Computed values

WC predicts that the (110) surface of Fe3Si (Fm-3m) (5.9 Å film) (remark: doubtful: it includes the strain energy of another functional's geometry) has a surface energy γ of 2.71 J/m2. DFT-LDA gives the (010) surface of MgSn2O3 (P2_1/m) (6.0 Å film) (remark: doubtful: it includes the strain energy of another functional's geometry) a surface energy γ of 0.72 J/m2. MACE-MPA-0 (machine-learned potential) gives the (110) surface of FePt2Ni (P4/mmm) (3.8 Å film) a surface energy γ of 1.97 J/m2. PET-OMat-S (machine-learned potential) gives the (010) surface of Ca2AgGa (Amm2) (6.1 Å film) a surface energy γ of 0.60 J/m2. DFT-LDA gives the (11-20) surface of CsICl2 (cesium dichloroiodide) (R-3m) (9.0 Å film) a surface energy γ of 0.15 J/m2. GGA-PBEsol gives the (10-10) surface of h-magnesium oxide (P6_3/mmc) (9.1 Å film) a surface energy γ of 1.15 J/m2. In experiments on MgO (Fm-3m), the mean surface energy is 1 J/m² (298 K). GGA-PBEsol gives the (11-20) surface of CrHf2CN2 (P3m1) (7.9 Å film) a surface energy γ of 3.11 J/m2. PET-MAD-S 1.6+D3(BJ) (machine-learned potential) predicts that the (11-20) surface of KBiS2 (R-3m) (6.1 Å film) has a surface energy γ of 0.72 J/m2. GGA-PBE predicts that the (100) surface of Cs2ZrPAs (Immm) (5.2 Å film) has a surface energy γ of 0.18 J/m2. DFT-LDA gives the (11-20) surface of Si2CGe (P3m1) (8.6 Å film) a surface energy γ of 0.41 J/m2. rVV10 gives the (010) surface of CrWB2 (Amm2) (7.6 Å film) (remark: doubtful: it includes the strain energy of another functional's geometry) a surface energy γ of 4.01 J/m2. PET-OMat-S+D3(BJ) (machine-learned potential) predicts that the (010) surface of ZnCd2Hg3S3Te3 (Cm) (13.0 Å film) has a surface energy γ of 0.32 J/m2. GGA-PBE gives the (100) surface of TiMoGeSi3 (C2) (8.3 Å film) (remark: doubtful: it includes the strain energy of another functional's geometry) a surface energy γ of 1.69 J/m2. GGA-PBEsol gives the (11-20) surface of ordered CdSe0.5Te0.5 (R3m) (6.7 Å film) a surface energy γ of 0.30 J/m2. MACE-MPA-0 (machine-learned potential) predicts that the (100) surface of rutile iridium oxide (11.2 Å film) has a surface energy γ of 1.75 J/m2. GGA-PBEsol predicts that the (11-20) surface of Hf2CoAuSn2 (R3m) (4.4 Å film) has a surface energy γ of 1.72 J/m2. r2SCAN meta-GGA predicts that the (11-20) surface of Pt2CdSn (P-6m2) (8.3 Å film) (remark: doubtful: it includes the strain energy of another functional's geometry) has a surface energy γ of 1.06 J/m2. r2SCAN meta-GGA gives the (10-10) surface of hexagonal close-packed strontium (10.8 Å film) a surface energy γ of 0.38 J/m2. PET-OMat-S (machine-learned potential) predicts that the (11-20) surface of alpha-germanium telluride (R3m) (16.9 Å film) has a surface energy γ of 0.28 J/m2. r2SCAN meta-GGA predicts that the (100) surface of tetragonal zirconium trialuminide (4.0 Å film) has a surface energy γ of 1.81 J/m2. GGA-PBEsol predicts that the (111) surface of Nb (Im-3m) (4.7 Å film) (remark: doubtful: it includes the strain energy of another functional's geometry) has a surface energy γ of 2.65 J/m2. In experiments on Nb (Im-3m), the mean surface energy is 2.1 J/m² (high temperature, near melting point). GGA-PBEsol gives the (100) surface of Y2Pd2Pb (P4/mbm) (3.9 Å film) a surface energy γ of 1.35 J/m2. RPBE predicts that the (100) surface of LaCuOSe (lanthanum copper oxyselenide) (P4/nmm) (8.0 Å film) (remark: doubtful: it includes the strain energy of another functional's geometry) has a surface energy γ of 0.69 J/m2. r2SCAN meta-GGA predicts that the (100) surface of CoNi2Si6 (Immm) (3.8 Å film) (remark: doubtful: it includes the strain energy of another functional's geometry) has a surface energy γ of 1.61 J/m2.